Computed values

compound, space group, case, method, result
Ti6ON5, "C2/m, No. 12", "wavelength: 633, thickness: 10", DFT-r2SCAN, CIE b* 15; chroma in the L*a*b* color space 16; α_sol (flat surface) 24 %; visible light transmittance of a film 10 nm thick 51 %; width of the spectral range with hyperbolic behavior 0.00 eV; ΔR between polarizations at 633 nm 0 points
Sc2AsS, R-3m, "wavelength: 633, thickness: 10", DFT-r2SCAN, CIE b* -4; chroma in the L*a*b* color space 5; α_sol (flat surface) 55 %; visible light transmittance of a film 10 nm thick 53 %; width of the spectral range with hyperbolic behavior 0.00 eV; ΔR between polarizations at 633 nm 1 points
Zr5Si3N, "P63/mcm, No. 193", "wavelength: 920, thickness: 10", DFT-r2SCAN, CIE b* 0.0; chroma in the L*a*b* color space 1; α_sol (flat surface) 50 %; visible light transmittance of a film 10 nm thick 24 %; width of the spectral range with hyperbolic behavior 0.00 eV; ΔR between polarizations at 920 nm 3 points
Sc4C2As, "Cmcm, No. 63", "wavelength: 633, thickness: 10", DFT-PBEsol, CIE b* 1; chroma in the L*a*b* color space 1; α_sol (flat surface) 57 %; visible light transmittance of a film 10 nm thick 31 %; width of the spectral range with hyperbolic behavior 0.00 eV; ΔR between polarizations at 633 nm 4 points
intermetallic YCoGa2, "Cmcm, No. 63", "wavelength: 633, thickness: 10", DFT-r2SCAN, CIE b* 7; chroma in the L*a*b* color space 7; α_sol (flat surface) 46 %; visible light transmittance of a film 10 nm thick 22 %; width of the spectral range with hyperbolic behavior 0.00 eV; ΔR between polarizations at 633 nm 5 points
Lu3Pd4, R-3, "wavelength: 633, thickness: 10", DFT-r2SCAN, CIE b* 5; chroma in the L*a*b* color space 9; α_sol (flat surface) 39 %; visible light transmittance of a film 10 nm thick 41 %; width of the spectral range with hyperbolic behavior 0.00 eV; ΔR between polarizations at 633 nm 7 points
LaCuSi (lanthanum copper silicide), "P63/mmc, No. 194", "wavelength: 633, thickness: 10", DFT-PBEsol, CIE b* -2; chroma in the L*a*b* color space 3; α_sol (flat surface) 50 %; visible light transmittance of a film 10 nm thick 34 %; width of the spectral range with hyperbolic behavior 0.00 eV; ΔR between polarizations at 633 nm 0 points
LaGa2, P6/mmm, "wavelength: 555, thickness: 200", DFT-PBEsol, CIE b* -4; chroma in the L*a*b* color space 4; α_sol (flat surface) 49 %; visible light transmittance of a film 200 nm thick 0.00 %; width of the spectral range with hyperbolic behavior 0.00 eV; ΔR between polarizations at 555 nm 6 points
La2Sb, I4/mmm, "wavelength: 520, thickness: 10", r²SCAN+rVV10, CIE b* 4; chroma in the L*a*b* color space 4; α_sol (flat surface) 51 %; visible light transmittance of a film 10 nm thick 36 %; width of the spectral range with hyperbolic behavior 0.00 eV; ΔR between polarizations at 520 nm 8 points
intermetallic Zr5Sn3, "P63/mcm, No. 193", "wavelength: 1550, thickness: 10", DFT-PBEsol, CIE b* 7; chroma in the L*a*b* color space 7; α_sol (flat surface) 47 %; visible light transmittance of a film 10 nm thick 24 %; width of the spectral range with hyperbolic behavior 0.00 eV; ΔR between polarizations at 1550 nm 13 points
SrPt6P2 (strontium platinum phosphide), "Pa-3, No. 205", "wavelength: 394, thickness: 10", DFT-r2SCAN, CIE b* 3; chroma in the L*a*b* color space 4; α_sol (flat surface) 45 %; visible light transmittance of a film 10 nm thick 27 %; width of the spectral range with hyperbolic behavior 0.00 eV; ΔR between polarizations at 394 nm 0 points
intermetallic ScNi, "Pm-3m, No. 221", "wavelength: 250, thickness: 10", DFT-PBEsol, CIE b* -2; chroma in the L*a*b* color space 3; α_sol (flat surface) 42 %; visible light transmittance of a film 10 nm thick 41 %; width of the spectral range with hyperbolic behavior 0.00 eV; ΔR between polarizations at 250 nm 0 points
intermetallic Zr4Co2In5, "P2/m, No. 10", "wavelength: 555, thickness: 200", DFT-PBEsol, CIE b* 1; chroma in the L*a*b* color space 1; α_sol (flat surface) 42 %; visible light transmittance of a film 200 nm thick 0.00 %; width of the spectral range with hyperbolic behavior 0.00 eV; ΔR between polarizations at 555 nm 3 points
Y2Rh3Ge (yttrium rhodium germanide), "R-3m, No. 166", "wavelength: 1240, thickness: 10", DFT-r2SCAN, CIE b* 1; chroma in the L*a*b* color space 1; α_sol (flat surface) 39 %; visible light transmittance of a film 10 nm thick 19 %; width of the spectral range with hyperbolic behavior 0.00 eV; ΔR between polarizations at 1240 nm 25 points
Fe8Al3, R-3m, "wavelength: 633, thickness: 10", DFT-r2SCAN, CIE b* 8; chroma in the L*a*b* color space 8; α_sol (flat surface) 38 %; visible light transmittance of a film 10 nm thick 26 %; width of the spectral range with hyperbolic behavior 0.00 eV; ΔR between polarizations at 633 nm 2 points
PrCu2Sn2, P4/nmm, "wavelength: 500, thickness: 10", DFT-r2SCAN, CIE b* 1; chroma in the L*a*b* color space 1; α_sol (flat surface) 41 %; visible light transmittance of a film 10 nm thick 21 %; width of the spectral range with hyperbolic behavior 0.00 eV; ΔR between polarizations at 500 nm 7 points
SmCu2Si2 (samarium copper silicide), "I4/mmm, No. 139", "wavelength: 633, thickness: 10", DFT-r2SCAN, CIE b* 1; chroma in the L*a*b* color space 4; α_sol (flat surface) 46 %; visible light transmittance of a film 10 nm thick 27 %; width of the spectral range with hyperbolic behavior 0.00 eV; ΔR between polarizations at 633 nm 3 points
Sm3NiSi2 (samarium nickel silicide), "Pnma, No. 62", "wavelength: 633, thickness: 10", DFT-PBEsol, CIE b* 4; chroma in the L*a*b* color space 4; α_sol (flat surface) 47 %; visible light transmittance of a film 10 nm thick 30 %; width of the spectral range with hyperbolic behavior 0.00 eV; ΔR between polarizations at 633 nm 10 points
BaOsSi, P4/nmm, "wavelength: 633, thickness: 10", DFT-PBEsol, CIE b* -8; chroma in the L*a*b* color space 8; α_sol (flat surface) 56 %; visible light transmittance of a film 10 nm thick 41 %; width of the spectral range with hyperbolic behavior 0.00 eV; ΔR between polarizations at 633 nm 3 points
Ti4CuO2 (titanium copper oxide), "Cmcm, No. 63", "wavelength: 633, thickness: 10", DFT-r2SCAN, CIE b* 1; chroma in the L*a*b* color space 1; α_sol (flat surface) 42 %; visible light transmittance of a film 10 nm thick 22 %; width of the spectral range with hyperbolic behavior 0.00 eV; ΔR between polarizations at 633 nm 2 points
intermetallic Sr2Rh3Ga, "R-3m, No. 166", "wavelength: 1000, thickness: 10", DFT-r2SCAN, CIE b* 7; chroma in the L*a*b* color space 8; α_sol (flat surface) 40 %; visible light transmittance of a film 10 nm thick 25 %; width of the spectral range with hyperbolic behavior 0.00 eV; ΔR between polarizations at 1000 nm 12 points
Ca3RhC4, C2/m, "wavelength: 1240, thickness: 10", DFT-r2SCAN, CIE b* -2; chroma in the L*a*b* color space 3; α_sol (flat surface) 69 %; visible light transmittance of a film 10 nm thick 53 %; width of the spectral range with hyperbolic behavior 0.00 eV; ΔR between polarizations at 1240 nm 34 points
intermetallic Ag3Al4, "R-3m, No. 166", "wavelength: 1064, thickness: 10", DFT-r2SCAN, CIE b* -1; chroma in the L*a*b* color space 1; α_sol (flat surface) 22 %; visible light transmittance of a film 10 nm thick 13 %; width of the spectral range with hyperbolic behavior 0.00 eV; ΔR between polarizations at 1064 nm 30 points
intermetallic TiTaOs2, "Fm-3m, No. 225", "wavelength: 633, thickness: 10", DFT-r2SCAN, CIE b* -7; chroma in the L*a*b* color space 7; α_sol (flat surface) 45 %; visible light transmittance of a film 10 nm thick 16 %; width of the spectral range with hyperbolic behavior 0.00 eV; ΔR between polarizations at 633 nm 0 points